Calculated properties

With DFT (LDA), we obtain for a sheet of GeSb2Te4 (R3m) (1 layer) (remark: doubtful) a CBM depth below vacuum of 4.5 eV.

With MACE-MPA-0 (machine-learned potential), we obtain for the neutral point defect V_O (next to 2 Ge and 1 Ti) in HfTiGe2O8 (Immm) (supercell size: 36 atoms, reference: pure elements) a formation energy of 3.8 eV.

With DFT (LDA), we obtain for the neutral point defect V_Mg (site 3 of 5) in Mg5ZnCdSe7 (Imm2) (supercell size: 28 atoms, reference: pure elements) a formation energy of 4.2 eV.

With DFT (r2SCAN), we obtain for a film with its surfaces parallel to the (10-10) planes of MnPdGe (approximately 10 Å thick) a total magnetic moment per atom of 1.3 μB/atom.

Calculations on SnSi3S8 (C2) with DFT (r2SCAN) (remark: doubtful: it includes the strain energy of another functional's geometry) yield a mixing energy relative to SnS2 and SiS2 in the I-42d structure of -4.531 meV/atom.

With DFT (PBEsol), we obtain for the Li2PtGa(110) surface (F-43m) (slab thickness = 8.5 Å) an average DOS within approximately ±0.2 eV of the Fermi level of 0.378 states/eV per atom.

With DFT (PBEsol), we obtain for InAl3As3Sb (Cm) a formation energy per atom of -0.3 eV per atom.

Calculations on the neutral point defect V_Mg (site 2 of 5) in Mg5ZnO6 (Amm2) (48 atoms per supercell) with DFT (PBEsol) yield an average outward displacement of the defect's nearest neighbors of 0.165 Å and a maximum atomic displacement in the host lattice of 0.228 Å.

Calculations on the ordered Ga0.5Al0.5N(11-20) surface (R3m) (slab thickness = 9.5 Å) with DFT (LDA) yield a CBM depth below vacuum of 3.9 eV.

With SevenNet-0 (machine-learned potential), we obtain for ordered InP0.5Sb0.5 (R3m) a lowest q = 0 optical phonon frequency ν_opt (minus sign if imaginary) of 42.71 cm⁻¹.

Calculations on CsErSe3S (Aem2) with DFT (PBEsol) (remark: not the ground state) yield a formation energy per atom of -1.2 eV per atom.

With DFT (PBE), we obtain for the tungsten monophosphide(11-20) surface (P-6m2) (slab thickness = 9.6 Å) (remark: doubtful: it includes the strain energy of another functional's geometry) a γ_surf of 2.4 J/m2.

With SevenNet-0 (machine-learned potential), we obtain for the point defect Cl_Te (site 5 of 7) in WMo3SeTe7 (P3m1) (1 out of 28) (remark: doubtful: it includes the strain energy of another functional's geometry) a substitution energy of -0.6 eV.

With hybrid DFT (HSE06), we obtain for a freestanding sheet of MgGeTi2O6 (remark: doubtful) a CBM depth below vacuum of 3.7 eV.

Calculations on MgZnCl4 (C2/m) with DFT (LDA) yield a CBM effective mass of 0.41 mₑ.

Calculations on Li2MnFeO4 (Pmm2) with DFT (PBEsol) yield an average DOS within approximately ±0.4 eV of the Fermi level of 0.452 states/eV per atom, a spin polarization around the Fermi energy of -62.02 % and a largest on-site spin moment of 2.687 Bohr magnetons.